Calculated properties

- ordered Zr₀.₂₅Ti₀.₇₅S₂, free-standing 2D crystal: PBE conduction band minimum below the vacuum level 5.71 eV
- Cs2AgTlCl6 in P4/mmm: SevenNet-0 (machine-learned potential) enthalpy of formation -1.29 eV/atom